Calculated properties

According to r²SCAN, the Hf-Pt-Ga compound HfPtGa2 in Cmcm has a ⟨V_Bader⟩(Hf) of 14.5 Å^3, a ⟨V_Bader⟩(Pt) of 22.5 Å^3 and a ⟨V_Bader⟩(Ga) of 14.6 Å^3. At the r2SCAN+U level, Li9V5Si2O16 in P-1 shows a ⟨V_Bader⟩(Li) of 2.9 Å^3, a ⟨V_Bader⟩(V) of 7.7 Å^3, a ⟨V_Bader⟩(Si) of 2.6 Å^3 and a ⟨V_Bader⟩(O) of 12.6 Å^3. According to r²SCAN, Sc2ZrNiCu2Ga3 in Amm2 has a ⟨V_Bader⟩(Sc) of 11.0 Å^3, a ⟨V_Bader⟩(Zr) of 14.6 Å^3, a ⟨V_Bader⟩(Ni) of 15.5 Å^3, a ⟨V_Bader⟩(Cu) of 18.8 Å^3 and a ⟨V_Bader⟩(Ga) of 17.8 Å^3. According to r2SCAN+rVV10, the thallium silver bismuth bromide TlAgBiBr5 in C2/c has a ⟨V_Bader⟩(Tl) of 32.3 Å^3, a ⟨V_Bader⟩(Ag) of 23.7 Å^3, a ⟨V_Bader⟩(Bi) of 22.2 Å^3 and a ⟨V_Bader⟩(Br) of 37.3 Å^3. According to r2SCAN+rVV10, the zinc indium tin chloride ZnIn2SnCl6 in P1 has a ⟨V_Bader⟩(Zn) of 12.4 Å^3, a ⟨V_Bader⟩(In) of 30.2 Å^3, a ⟨V_Bader⟩(Sn) of 25.1 Å^3 and a ⟨V_Bader⟩(Cl) of 30.4 Å^3. According to r²SCAN, dicobalt nitride in Cmmm has a ⟨V_Bader⟩(Co) of 10.0 Å^3 and a ⟨V_Bader⟩(N) of 8.1 Å^3. At the r²SCAN level, the Sr-Ni-Pd-Ga compound Sr2NiPdGa4 in Amm2 shows a ⟨V_Bader⟩(Sr) of 19.9 Å^3, a ⟨V_Bader⟩(Ni) of 17.1 Å^3, a ⟨V_Bader⟩(Pd) of 22.9 Å^3 and a ⟨V_Bader⟩(Ga) of 22.0 Å^3. At the r2SCAN+U+rVV10 level, the cesium cobalt chloride CsCo2Cl6 in C2/m shows a ⟨V_Bader⟩(Cs) of 36.1 Å^3, a ⟨V_Bader⟩(Co) of 10.5 Å^3 and a ⟨V_Bader⟩(Cl) of 28.1 Å^3. According to r²SCAN, TbNiIn2 in Cmcm has a ⟨V_Bader⟩(Tb) of 18.4 Å^3, a ⟨V_Bader⟩(Ni) of 17.6 Å^3 and a ⟨V_Bader⟩(In) of 23.2 Å^3. According to r²SCAN, NbV2B4 in Immm has a ⟨V_Bader⟩(Nb) of 10.8 Å^3, a ⟨V_Bader⟩(V) of 9.2 Å^3 and a ⟨V_Bader⟩(B) of 8.7 Å^3. According to r²SCAN, HfZrAs2Se2 in Imm2 has a ⟨V_Bader⟩(Hf) of 13.3 Å^3, a ⟨V_Bader⟩(Zr) of 13.5 Å^3, a ⟨V_Bader⟩(As) of 23.2 Å^3 and a ⟨V_Bader⟩(Se) of 24.6 Å^3. At the r²SCAN level, the Y-Zr-Ti compound YZrTi in Pmmn shows a ⟨V_Bader⟩(Y) of 21.1 Å^3, a ⟨V_Bader⟩(Zr) of 32.8 Å^3 and a ⟨V_Bader⟩(Ti) of 18.5 Å^3. At the r²SCAN level, Sr2Mn2CuAs2O2 in I-4m2 shows a ⟨V_Bader⟩(Sr) of 16.8 Å^3, a ⟨V_Bader⟩(Mn) of 11.9 Å^3, a ⟨V_Bader⟩(Cu) of 14.6 Å^3, a ⟨V_Bader⟩(As) of 27.3 Å^3 and a ⟨V_Bader⟩(O) of 13.3 Å^3. According to r²SCAN, the Ti-Cr-Ag compound Ti2CrAg in P4/mmm has a ⟨V_Bader⟩(Ti) of 12.3 Å^3, a ⟨V_Bader⟩(Cr) of 18.0 Å^3 and a ⟨V_Bader⟩(Ag) of 21.8 Å^3. According to r2SCAN+rVV10, C5H6N2O5 in P-1 has a ⟨V_Bader⟩(C) of 6.4 Å^3, a ⟨V_Bader⟩(H) of 2.5 Å^3, a ⟨V_Bader⟩(O) of 17.0 Å^3 and a ⟨V_Bader⟩(N) of 13.0 Å^3. At the r²SCAN level, Rb3Ca2H4F3 in Immm shows a ⟨V_Bader⟩(Rb) of 29.0 Å^3, a ⟨V_Bader⟩(Ca) of 12.7 Å^3, a ⟨V_Bader⟩(H) of 17.6 Å^3 and a ⟨V_Bader⟩(F) of 16.9 Å^3. According to r²SCAN, Zr5O2N5 in Cm has a ⟨V_Bader⟩(Zr) of 10.7 Å^3, a ⟨V_Bader⟩(O) of 12.2 Å^3 and a ⟨V_Bader⟩(N) of 13.2 Å^3. According to r2SCAN+rVV10, Ba2TeS4 in P21/m has a ⟨V_Bader⟩(Ba) of 26.6 Å^3, a ⟨V_Bader⟩(Te) of 24.0 Å^3 and a ⟨V_Bader⟩(S) of 31.1 Å^3. According to r²SCAN, C15 TbMn2 in Fd-3m has a ⟨V_Bader⟩(Tb) of 19.2 Å^3 and a ⟨V_Bader⟩(Mn) of 20.6 Å^3. At the r²SCAN level, CdRhIO6 in P-31c shows a ⟨V_Bader⟩(Cd) of 14.5 Å^3, a ⟨V_Bader⟩(Rh) of 11.8 Å^3, a ⟨V_Bader⟩(I) of 9.1 Å^3 and a ⟨V_Bader⟩(O) of 12.7 Å^3. At the r2SCAN+rVV10 level, the Ca-Bi compound Ca11Bi10 in I4/mmm shows a ⟨V_Bader⟩(Ca) of 16.0 Å^3 and a ⟨V_Bader⟩(Bi) of 48.4 Å^3. At the r2SCAN+rVV10 level, the copper aluminum telluride CuAl5Te8 in P-42m shows a ⟨V_Bader⟩(Cu) of 17.0 Å^3, a ⟨V_Bader⟩(Al) of 8.8 Å^3 and a ⟨V_Bader⟩(Te) of 45.1 Å^3. According to r²SCAN, YCoB4 in I4/mmm has a ⟨V_Bader⟩(Y) of 13.0 Å^3, a ⟨V_Bader⟩(Co) of 11.2 Å^3 and a ⟨V_Bader⟩(B) of 8.8 Å^3. According to r²SCAN, Ba3Sr7In4 in C2/m has a ⟨V_Bader⟩(Ba) of 39.0 Å^3, a ⟨V_Bader⟩(Sr) of 28.7 Å^3 and a ⟨V_Bader⟩(In) of 73.2 Å^3.